Crystal & System & Functional & Remark & Result \\
\hline
(111)-oriented SrTiO3/LaAlO3 perovskite superlattice & 2 and 2 cation planes in turn, stress-free, space group R3 & r2SCAN+rVV10 & not checked against measurements; functionals give different space groups & O weight at the valence band maximum (VBM) 0.96; Ti character of the CBM 0.85; O character of the CBM 0.09 \\
rutile polymorph of TiO2 & (110) film strained 50% of the way to the lattice of RuO2, space group Cmm2 & r2SCAN+rVV10 & not checked against measurements & O weight at the valence band maximum (VBM) 0.99; Ti character of the CBM 0.96 \\
rutile TiO2 with 1 Zn_Ti and 2 H_i per 8-f.u. cell & lowest-energy configuration in the search, zero-stress geometry, symmetry Cm & r2SCAN+rVV10 & not checked against measurements & O weight at the valence band maximum (VBM) 0.74; Zn weight at the valence band maximum (VBM) 0.19; Ti weight at the valence band maximum (VBM) 0.07; Ti character of the CBM 0.93; O character of the CBM 0.07 \\
rocksalt SrO/BaO (110) superlattice & 2 and 1 cation planes in turn, stress-free, space group Immm & r2SCAN+rVV10 & not checked against measurements & O weight at the valence band maximum (VBM) 0.87; Ba weight at the valence band maximum (VBM) 0.12; Sr character of the CBM 0.66; Ba character of the CBM 0.32 \\
SrHfO3 perovskite containing 1 hafnium vacancy and 2 oxygen vacancies per 8 formula units & lowest-energy config. found, stress σ = 0, s.g. P1 & r2SCAN+rVV10 & not checked against measurements & O weight at the valence band maximum (VBM) 0.93; Hf weight at the valence band maximum (VBM) 0.05; Hf character of the CBM 0.41; Sr character of the CBM 0.33; O character of the CBM 0.26 \\
perovskite SrTiO3 with 1 Ti replaced by Si in a supercell of 8 formula units & unstressed R-3 structure & r2SCAN+rVV10 & not checked against measurements & O weight at the valence band maximum (VBM) 0.98; Ti character of the CBM 0.95 \\
(Al + Ta)-doped rutile TiO2 (8-f.u. cell, Ti sites substituted with 1 Al and 1 Ta) & MoO2-clamped (110) epitaxial film, most stable arrangement identified, space group Cm & r2SCAN+rVV10 & not checked against measurements; for one orientation of the dopants & O weight at the valence band maximum (VBM) 0.95; Ti weight at the valence band maximum (VBM) 0.05; Ti character of the CBM 0.79; O character of the CBM 0.11; Ta character of the CBM 0.10 \\
anatase TiO2 & (112) film at +3% biaxial strain, space group C2/c & r2SCAN+rVV10 & not checked against measurements & O weight at the valence band maximum (VBM) 0.98; Ti character of the CBM 0.98 \\
rutile TiO2–GeO2 with (110) superlattice ordering & 2 and 2 cation planes in turn, stress-free, space group Pmma & r2SCAN+rVV10 & not checked against measurements & O weight at the valence band maximum (VBM) 0.99; Ti character of the CBM 0.81; Ge character of the CBM 0.11; O character of the CBM 0.09 \\
rutile TiO2 with 2 Sc for Ti and 2 Sb for Ti in 8 formula units & lowest arrangement found, stress-free, space group C2/m & r2SCAN+rVV10 & not checked against measurements & O weight at the valence band maximum (VBM) 0.99; Ti character of the CBM 0.56; O character of the CBM 0.19; Sb character of the CBM 0.17; Sc character of the CBM 0.08 \\
rutile-type TiO2 with 2 substitutional Al on the Ti sublattice and 1 vacancy on the O sublattice per 8-formula-unit cell & lowest arrangement found, (110) film strained 50% of the way to the lattice of MoO2, space group Cm & r2SCAN+rVV10 & not checked against measurements & O weight at the valence band maximum (VBM) 0.96; Ti character of the CBM 0.88; O character of the CBM 0.10 \\
perovskite SrTiO3 with 4 Sr replaced by Ca in a supercell of 8 formula units & one quasi-random cell, (001) film at +2% biaxial strain, space group Pm & r2SCAN+rVV10 & not checked against measurements; for one orientation of the dopants & O weight at the valence band maximum (VBM) 0.98; Ti character of the CBM 0.91; O character of the CBM 0.06 \\